DFT results

Compound  Space group  Case  Method  Remark  Result
YPdAs  #62  300 K  r2SCAN meta-GGA  -  frequency below which heat is carried in 100 nm grains (50%) 52 cm-1; frequency below which heat is carried in 100 nm grains (90%) 150 cm-1
CaZnF4  I41/a  electrons  HSE06 with spin–orbit coupling  -  Seebeck coefficient at 600 K (doping 1e+18 per cm³) -510 μV/K; Seebeck coefficient at 600 K (doping 1e+19 per cm³) -314 μV/K; Seebeck coefficient at 600 K (doping 1e+20 per cm³) -136 μV/K
AlBS₃  #36  300 K  r2SCAN+rVV10  -  median free path (heat carriers) 80 nm; median speed (heat carriers) 4.2 km/s; median lifetime (heat carriers) 16 ps
Ba₃MoO₆  #14  hole-type charge carriers  r2SCAN with spin–orbit coupling  The holes are so heavy that they may hop rather than move in bands, which the calculation assumes  Seebeck coefficient at 900 K (doping 1e+18 per cm³) 835 μV/K; Seebeck coefficient at 900 K (doping 1e+19 per cm³) 637 μV/K; Seebeck coefficient at 900 K (doping 1e+20 per cm³) 438 μV/K; Seebeck coefficient at 900 K (doping 1e+21 per cm³) 239 μV/K